Simulation summary

[r²SCAN+rVV10] Pm-3n Nb3Au(110) on Pm-3m NdZn(110): ideal work of separation = 3.29 J/m^2, minimum distance across the interface d_min = 2.74 Å, ΔΦ (Nb3Au relative to NdZn) = 0.74 eV
[r²SCAN+rVV10] Y2O3(110) [Ia-3]/Si(110) [Fd-3m] stack: ideal work of separation = 2.04 J/m^2, minimum distance across the interface d_min = 1.71 Å, interface dipole Δ = -3.42 eV
[r²SCAN+rVV10] PdTe(10-10) [P63/mmc]/AlInAs2(112) [P-4m2] [zincblende (110)] stack (remark: this method failed a lab check: work of separation): ideal work of separation = 1.01 J/m^2
[r²SCAN+rVV10] Pnma SrV2O6(001) on I4/mmm Li2CN2(101): ideal work of separation = 0.64 J/m^2, minimum distance across the interface d_min = 1.97 Å, interface dipole Δ = 0.33 eV
[r²SCAN+rVV10] P-3m1 HfSe2(0001) on Fm-3m PbSe(111): ideal work of separation = 0.23 J/m^2, minimum distance across the interface d_min = 3.18 Å, interface dipole Δ = 0.79 eV
[r²SCAN+rVV10] As2Te3(001) [C2/m]/CuGaS2(110) [I-42d] stack: ideal work of separation = 0.26 J/m^2, minimum distance across the interface d_min = 2.44 Å, interface dipole Δ = -0.57 eV
[r²SCAN+rVV10] Ni(100) [Fm-3m]/MoO3(100) [Pnma] stack (remark: this method failed a lab check: work of separation): ideal work of separation = 1.53 J/m^2
[r²SCAN+rVV10] Ag(001) bonded to bixbyite-type In2O3(110) (remark: this method failed a lab check: a work of adhesion's change between two substrates): ideal work of separation = 1.29 J/m^2, adhesion energy W_ad (capped at twice the metal's surface energy) = 1.29 J/m^2, Young contact angle θ_Y = 90 deg
[r²SCAN+rVV10] Ti2O(10-10) [P-3m1]/AlGa3N4(010) [Cm] [wurtzite (11-20)] stack (remark: this method failed a lab check: work of separation): ideal work of separation = 3.58 J/m^2
[r²SCAN+rVV10] C2/c Lu2SiO5(20-1) on Pnnm CaBr2(010): ideal work of separation = 1.01 J/m^2, minimum distance across the interface d_min = 2.19 Å, interface dipole Δ = -1.42 eV
[r²SCAN+rVV10] ZrGe2(010) [Cmcm]/Cu2GeSe3(010) [Cc] stack (remark: this method failed a lab check: work of separation): ideal work of separation = 1.86 J/m^2
[r²SCAN+rVV10] RbYS2(10-11) [R-3m]/Sm2O2S(01-11) [P-3m1] stack: ideal work of separation = 0.87 J/m^2, minimum distance across the interface d_min = 2.26 Å, interface dipole Δ = -0.82 eV
[r²SCAN+rVV10] HfRu(110) [Pm-3m]/CaCN2(01-12) [R-3m] stack (remark: this method failed a lab check: work of separation): ideal work of separation = 1.15 J/m^2
[r²SCAN+rVV10] Rh(001) on KBr(110) (rock salt structure) (remark: this method failed a lab check: a work of adhesion's change between two substrates): ideal work of separation = 0.72 J/m^2, adhesion energy W_ad (capped at twice the metal's surface energy) = 0.72 J/m^2, Young contact angle θ_Y = 140 deg
[r²SCAN+rVV10] Ta2O5(100) [C2/c]/BAs(110) [F-43m] stack: ideal work of separation = 1.29 J/m^2, minimum distance across the interface d_min = 1.47 Å, interface dipole Δ = -0.48 eV
[r²SCAN+rVV10] Ru(0001) [P63/mmc]/MgAl2Se4(0001) [R-3m] stack (remark: this method failed a lab check: work of separation): ideal work of separation = 0.65 J/m^2